DFT results

| compound | space group | system | theory | result | experiment |
|---|---|---|---|---|---|
| Cd-In compound Cd2In | I4/mmm | - | PET-MAD-S 1.6 (machine-learned potential) | formation energy 0.03 eV/atom | - |
| BrClIn2 | - | freestanding sheet, isotropic in-plane strain of +1% | HSE06@PBE | theoretical band gap 3.10 eV | - |
| α-B | R-3m | +3.6% shear strain between [1-100] and [0001] | r²SCAN | theoretical band gap 1.44 eV | unstrained B (phase not stated): band gap = 1.5 eV (approximate) |
| strontium titanium iridium sulfide (Sr2TiIrS6) | I4/m | - | GGA-PBE | formation energy -1.17 eV/atom | - |
| aluminum orthotantalate | I-4m2 | - | GGA-PBEsol | density 6.556 g/cm³; mean distance to the nearest neighbour 1.935 Å; lattice constant a 3.810 Å; lattice constant c 9.491 Å; mean distance from the Al site to its 4 nearest neighbours 1.932 Å | AlTaO4 (alumotantite, Pbcn): density = 7.47 g/cm³ |
| body-centered cubic molybdenum | - | - | LDA (VWN) | density of states within about 0.2 eV of the Fermi level 0.632 states/eV per atom; mean Fermi velocity 7.848 10⁵ m/s | - |
| MoNbS2Se2 | P-6m2 | - | GFN1-xTB (tight binding) | density of states within about 0.2 eV of the Fermi level 0.761 states/eV per atom; shear modulus (Hill average) 15.45 GPa; Young's modulus (Hill average) 41.86 GPa; elastic constant C11 99.39 GPa; elastic constant C12 39.81 GPa; elastic constant C13 13.63 GPa | - |
| MoO9Te2 | P-3m1 | under 15 GPa pressure | HSE06@PBE | theoretical smallest direct gap 3.037 eV | - |